First-principles data

r2SCAN+rVV10 run on Ca3Al2O6 (R-3m) finished: density = 2.99 g/cm³, energy above competing phases = 109 meV/atom, cohesive energy = 6.08 eV/atom [experiment: Ca3Al2O6 (cubic, Pa-3): density 3.02 g/cm³]
r²SCAN run on Lu2NiIn2Sn4 (Cmmm) finished: density = 8.84 g/cm³, energy above competing phases = 20 meV/atom, cohesive energy = 3.85 eV/atom, states at Fermi level = 0.41 per eV per atom